DFT results

formula  system  method  remark  result
clean CoSi2(111) terminated by a Si-Co-Si trilayer  MoO2Cl2 adsorbed, 1.10 nm² of surface per supercell  r²SCAN+rVV10  the adsorbed molecule has a nearly broken bond  nearest-neighbour distance from the molecule's O to surface Si 1.67 Å; nearest-neighbour distance from the molecule's Mo to surface Si 2.53 Å; nearest-neighbour distance from the molecule's Cl to surface Si 2.15 Å; adsorption-induced elongation of the molecule's longest-stretched Mo-Cl bond 24 %; Bader charge of the adsorbate -2.61 e
amorphous Si3N4 with 4.3 NH2 and 4.3 NH per nm²  RuO4 adsorbed on a full inhibitor layer of HCOOH (bound by HCOOH + NH2* → CHO2* + NH3; 4.3 per nm²), 1.16 nm² cell  r²SCAN+rVV10  one patch of a glass that a learned potential made; the slab has a lower form  nearest-neighbour distance from the molecule's O to surface Si 2.71 Å; z-position of the precursor Ru relative to the top heavy atom of the undisturbed layer 0.6 Å; Bader charge of the adsorbate -0.13 e
amorphous SiO2 with 4.1 OH/nm²  Mo(CO)6 adsorbed on a full inhibitor layer of HCOOH (bound by HCOOH + OH* → CHO2* + H2O; 4.1 per nm²), less one molecule per cell,, 1.45 nm² of surface per supercell  r²SCAN+rVV10  one patch of a glass that a learned potential made; the slab has a lower form  nearest-neighbour distance from the molecule's O to surface Si 3.14 Å; z-position of the precursor Mo relative to the top heavy atom of the undisturbed layer -1.6 Å; Bader charge of the adsorbate -0.01 e